Simulation summary

Within r2SCAN+rVV10, TiF4 adsorbed on fluorinated monoclinic HfO2(-111), with 18.3 F per nm² (coverage 0.76 per nm², intact) (remark: the surface is metastable, as it has a lower form; a bond of the surface opens) is found to have a shortest bond from adsorbate F to surface Hf of 2.17 Å, a shortest bond from adsorbate Ti to surface F of 2.09 Å and a largest change in Ti-F bond length on adsorption of 0.179 Å.